Simulation summary

Mg5PdSn in P4/mmm was studied in revTPSS, where its density of states within about 0.2 eV of the Fermi level equals 0.277 states/eV per atom. Within BEEF-vdW, alpha-bismuth (ε_[1-100] = -1.5%, uniaxial) is found to have a density of states within about 0.2 eV of the Fermi level of 0.113 states/eV per atom, an energy relative to the unstrained cell of 1.003 meV/atom and a uniaxial stress, positive in tension of -0.556 GPa. TiOsGa2 in F-43m was studied in HSE06, where its density of states within about 0.2 eV of the Fermi level equals 0.069 states/eV per atom. TaHfMoRh in P4mm (on the lattice of TaNbMoRh) was studied in WC, where its density of states within about 0.2 eV of the Fermi level equals 0.520 states/eV per atom. Within LDA, Sn3Ge2C in I-4m2 (uniaxially strained by +2% along [001], zero transverse strain) is found to have a density of states within about 0.2 eV of the Fermi level of 0.175 states/eV per atom, an energy relative to the unstrained cell of 3.022 meV/atom and a uniaxial stress, positive in tension of 2.063 GPa. MgGa2Zn2 in I4/mmm was studied in mBEEF, where its density of states within about 0.2 eV of the Fermi level equals 0.261 states/eV per atom. RuB2 (ruthenium diboride) in Pmmn ((100)-plane biaxial strain: -0.5%) was studied in PBEsol, where its density of states within about 0.2 eV of the Fermi level equals 0.221 states/eV per atom, its energy relative to the unstrained cell equals 0.961 meV/atom and its mean in-plane stress, positive in tension equals -3.399 GPa. Sc2Ir in I4/mmm was studied in r2SCAN+D3(BJ)+SOC, where its density of states within about 0.2 eV of the Fermi level equals 0.773 states/eV per atom and its mean Fermi velocity equals 3.462 10⁵ m/s. TaMn4Ru in F-43m ((111)-plane biaxial strain: +2%) was studied in PBEsol, where its density of states within about 0.2 eV of the Fermi level equals 1.004 states/eV per atom, its energy relative to the unstrained cell equals 15.43 meV/atom and its mean in-plane stress, positive in tension equals 9.981 GPa. Within r2SCAN+D3(BJ)-ATM, V3Nb3Pt2 in Pmm2 (using the Ta3Nb3Pt2 cell parameters) is found to have a density of states within about 0.2 eV of the Fermi level of 0.863 states/eV per atom, a spin polarisation near the Fermi level of 38.63 % and a largest spin moment on one atom of 1.583 μB. Within optB86b-vdW, As2STeSe in P2/m (using the Sb2STeSe cell parameters) is found to have a density of states within about 0.2 eV of the Fermi level of 0.224 states/eV per atom. TiCl3 (titanium(III) chloride) in R-3 (P = 3 GPa) was studied in LDA, where its density of states within about 0.2 eV of the Fermi level equals 0.600 states/eV per atom, its spin polarisation near the Fermi level equals 84.32 % and its largest spin moment on one atom equals 0.951 μB. TiNiIn5 in P4/mmm was studied in optB86b-vdW+SOC, where its density of states within about 0.2 eV of the Fermi level equals 0.650 states/eV per atom. PdCuAl2 in Fm-3m was studied in LDA, where its density of states within about 0.2 eV of the Fermi level equals 0.202 states/eV per atom and its mean Fermi velocity equals 12.02 10⁵ m/s. Heusler Co2MnSb (P = 6 GPa) was studied in HSE06, where its density of states within about 0.2 eV of the Fermi level equals 0.158 states/eV per atom, its spin polarisation near the Fermi level equals 79.91 % and its largest spin moment on one atom equals 3.828 μB. Within HSE06, Ti2VC3 in P-3m1 is found to have a density of states within about 0.2 eV of the Fermi level of 0.251 states/eV per atom, a shear modulus (Hill average) of 227.8 GPa, a Young's modulus (Hill average) of 545.3 GPa, an elastic constant C11 of 604.0 GPa, an elastic constant C12 of 143.8 GPa and an elastic constant C13 of 151.0 GPa. YNbSi in P4/nmm was studied in PBEsol, where its density of states within about 0.2 eV of the Fermi level equals 1.029 states/eV per atom. Within HSE06, BaLa2O2 in I4/mmm is found to have a density of states within about 0.2 eV of the Fermi level of 0.689 states/eV per atom, a shear modulus (Hill average) of 10.90 GPa, a Young's modulus (Hill average) of 28.89 GPa, an elastic constant C11 of 68.74 GPa, an elastic constant C12 of 5.06 GPa and an elastic constant C13 of 14.26 GPa. Within r2SCAN+SOC, La2PdCuGe2 in P-6m2 (at 6 GPa) is found to have a density of states within about 0.2 eV of the Fermi level of 0.579 states/eV per atom. Al4NP2Sb in P-4m2 was studied in PBEsol, where its density of states within about 0.2 eV of the Fermi level equals 0.045 states/eV per atom. CaPdAg4 in F-43m (-1% biaxial strain in the (111) plane) was studied in SCAN+rVV10, where its density of states within about 0.2 eV of the Fermi level equals 0.252 states/eV per atom, its energy relative to the unstrained cell equals 1.616 meV/atom and its mean in-plane stress, positive in tension equals -1.650 GPa. BaCuZnIn in R3m was studied in vdW-DF3-opt2, where its density of states within about 0.2 eV of the Fermi level equals 0.689 states/eV per atom and its mean Fermi velocity equals 4.247 10⁵ m/s. Within rMS-RPBEl, L10 AuCu in P4/mmm (+2% uniaxial strain along [100], other dimensions held) is found to have a density of states within about 0.2 eV of the Fermi level of 0.283 states/eV per atom, a mean Fermi velocity of 9.698 10⁵ m/s and a uniaxial stress, positive in tension of 4.081 GPa. Mg2ScZrAu2Cu2 in P-4m2 (using the Mg2ScZrAu2Ag2 cell parameters) was studied in HSE06, where its density of states within about 0.2 eV of the Fermi level equals 0.544 states/eV per atom. Within r2SCAN+rVV10, Hf3NbC2N2 in Pmm2 is found to have a density of states within about 0.2 eV of the Fermi level of 0.237 states/eV per atom. Within v2-sregTM, PdPtSi2 in Pmn21 is found to have a density of states within about 0.2 eV of the Fermi level of 0.271 states/eV per atom. Mg3La in Fm-3m was studied in r2SCAN, where its density of states within about 0.2 eV of the Fermi level equals 0.453 states/eV per atom, its mean Fermi velocity equals 6.137 10⁵ m/s, its Drude plasma energy (mean over directions) equals 4.145 eV and its resistivity times mean free path, ρλ (mean over directions) equals 17.45 10⁻¹⁶ Ω m². Sc4In2AsTe in Cmmm was studied in optB88-vdW, where its density of states within about 0.2 eV of the Fermi level equals 0.690 states/eV per atom. Cr3Bi2 in R-3m was studied in OFR2, where its density of states within about 0.2 eV of the Fermi level equals 0.656 states/eV per atom. Nb2TaIr in P42/mmc was studied in HSE06, where its density of states within about 0.2 eV of the Fermi level equals 0.306 states/eV per atom. Within rev-vdW-DF2, ordered Ba0.5Ca0.5IrN in P-4m2 is found to have a density of states within about 0.2 eV of the Fermi level of 0.321 states/eV per atom. Hf3TaO in Pm-3m (ε_[110] = +1.5%, uniaxial) was studied in HSE06, where its density of states within about 0.2 eV of the Fermi level equals 0.347 states/eV per atom, its energy relative to the unstrained cell equals 3.215 meV/atom and its uniaxial stress, positive in tension equals 3.868 GPa.